Computed values

r2SCAN+U gives Sr2MnTeO6 (space group I4/m) a mean Bader basin volume (Sr) of 16.2 Å³, a mean Bader basin volume (Mn) of 9.1 Å³, a mean Bader basin volume (Te) of 8.3 Å³ and a mean Bader basin volume (O) of 13.4 Å³.

r2SCAN+rVV10 predicts that BaHBr (space group P4/nmm) has a mean Bader basin volume (Ba) of 26.4 Å³, a mean Bader basin volume (H) of 12.0 Å³ and a mean Bader basin volume (Br) of 36.4 Å³.

DFT-r2SCAN gives YSiSe3 (space group P21/c) a mean Bader basin volume (Y) of 16.0 Å³, a mean Bader basin volume (Si) of 9.8 Å³ and a mean Bader basin volume (Se) of 32.3 Å³.

DFT-r2SCAN predicts that Sr6ZnOs2O12 (strontium zinc osmium oxide) (space group C2/m) has a mean Bader basin volume (Sr) of 16.6 Å³, a mean Bader basin volume (Zn) of 8.1 Å³, a mean Bader basin volume (Os) of 10.3 Å³ and a mean Bader basin volume (O) of 13.8 Å³.

DFT-r2SCAN predicts that intermetallic ZrTi2Fe3 (space group P4/mmm) has a mean Bader basin volume (Zr) of 14.4 Å³, a mean Bader basin volume (Ti) of 10.5 Å³ and a mean Bader basin volume (Fe) of 17.5 Å³.

DFT-r2SCAN predicts that intermetallic LiLaTl2 (space group Fm-3m) has a mean Bader basin volume (Li) of 4.4 Å³, a mean Bader basin volume (La) of 24.9 Å³ and a mean Bader basin volume (Tl) of 39.2 Å³.

DFT-r2SCAN gives Mg4IrPd2 (space group R-3m) a mean Bader basin volume (Mg) of 6.4 Å³, a mean Bader basin volume (Ir) of 29.1 Å³ and a mean Bader basin volume (Pd) of 33.4 Å³.

DFT-r2SCAN predicts that intermetallic Mn2NbGa (space group P4/mmm) has a mean Bader basin volume (Mn) of 14.0 Å³, a mean Bader basin volume (Nb) of 16.0 Å³ and a mean Bader basin volume (Ga) of 16.8 Å³.

DFT-r2SCAN gives Zr3NiPtAuZn3 (space group P-6) a mean Bader basin volume (Zr) of 14.2 Å³, a mean Bader basin volume (Ni) of 18.1 Å³, a mean Bader basin volume (Pt) of 24.7 Å³, a mean Bader basin volume (Au) of 22.8 Å³ and a mean Bader basin volume (Zn) of 14.9 Å³.

DFT-r2SCAN predicts that intermetallic SrZnAl3 (space group I-4m2) has a mean Bader basin volume (Sr) of 19.5 Å³, a mean Bader basin volume (Zn) of 22.7 Å³ and a mean Bader basin volume (Al) of 21.7 Å³.

DFT-r2SCAN predicts that NaSn(AsO4)(CO3) (space group P21) has a mean Bader basin volume (Na) of 10.1 Å³, a mean Bader basin volume (Sn) of 10.2 Å³, a mean Bader basin volume (C) of 3.5 Å³, a mean Bader basin volume (As) of 7.6 Å³ and a mean Bader basin volume (O) of 17.0 Å³.

r2SCAN+rVV10 predicts that C2HCl5 (space group P21/c) has a mean Bader basin volume (C) of 6.4 Å³, a mean Bader basin volume (H) of 5.5 Å³ and a mean Bader basin volume (Cl) of 28.2 Å³.

DFT-r2SCAN gives Ba2Au4Sn3Sb (barium gold tin antimonide) (space group P-4m2) a mean Bader basin volume (Ba) of 27.2 Å³, a mean Bader basin volume (Au) of 27.7 Å³, a mean Bader basin volume (Sn) of 24.3 Å³ and a mean Bader basin volume (Sb) of 27.4 Å³.

r2SCAN+rVV10 gives C3H7N4Cl (space group C2/c) a mean Bader basin volume (C) of 10.0 Å³, a mean Bader basin volume (H) of 4.0 Å³, a mean Bader basin volume (N) of 12.4 Å³ and a mean Bader basin volume (Cl) of 32.8 Å³.

DFT-r2SCAN predicts that Ca5Au2N4 (calcium gold nitride) (space group P4/ncc) has a mean Bader basin volume (Ca) of 14.1 Å³, a mean Bader basin volume (Au) of 31.6 Å³ and a mean Bader basin volume (N) of 18.2 Å³.

DFT-r2SCAN predicts that LiY2OsO6 (space group P21/c) has a mean Bader basin volume (Li) of 2.9 Å³, a mean Bader basin volume (Y) of 12.1 Å³, a mean Bader basin volume (Os) of 10.5 Å³ and a mean Bader basin volume (O) of 12.7 Å³.

r2SCAN+rVV10 gives NiVTe2 (space group Cmce) a mean Bader basin volume (Ni) of 12.6 Å³, a mean Bader basin volume (V) of 11.2 Å³ and a mean Bader basin volume (Te) of 31.9 Å³.

DFT-r2SCAN gives ScMg2Cu (space group Cmcm) a mean Bader basin volume (Sc) of 15.1 Å³, a mean Bader basin volume (Mg) of 10.2 Å³ and a mean Bader basin volume (Cu) of 39.2 Å³.

DFT-r2SCAN gives Zr5RuSb2 (zirconium ruthenium antimonide) (space group I4/mcm) a mean Bader basin volume (Zr) of 17.3 Å³, a mean Bader basin volume (Ru) of 24.4 Å³ and a mean Bader basin volume (Sb) of 31.5 Å³.

DFT-r2SCAN gives intermetallic ScZrTi (space group P-3m1) a mean Bader basin volume (Sc) of 18.1 Å³, a mean Bader basin volume (Zr) of 26.2 Å³ and a mean Bader basin volume (Ti) of 18.6 Å³.

DFT-r2SCAN gives Zr2CuN (zirconium copper nitride) (space group Cmcm) a mean Bader basin volume (Zr) of 14.4 Å³, a mean Bader basin volume (Cu) of 18.9 Å³ and a mean Bader basin volume (N) of 12.2 Å³.

DFT-r2SCAN predicts that Ca2PtGa3 (space group Cm) has a mean Bader basin volume (Ca) of 13.8 Å³, a mean Bader basin volume (Pt) of 29.5 Å³ and a mean Bader basin volume (Ga) of 22.1 Å³.

DFT-r2SCAN gives K3CaMg2H9 (potassium calcium magnesium hydride) (space group P-3m1) a mean Bader basin volume (K) of 20.2 Å³, a mean Bader basin volume (Ca) of 13.9 Å³, a mean Bader basin volume (Mg) of 6.1 Å³ and a mean Bader basin volume (H) of 14.0 Å³.

r2SCAN+rVV10 gives C18H30Br2N6O8 (space group P-1) a mean Bader basin volume (C) of 8.8 Å³, a mean Bader basin volume (H) of 4.1 Å³, a mean Bader basin volume (O) of 17.4 Å³, a mean Bader basin volume (N) of 11.7 Å³ and a mean Bader basin volume (Br) of 38.3 Å³.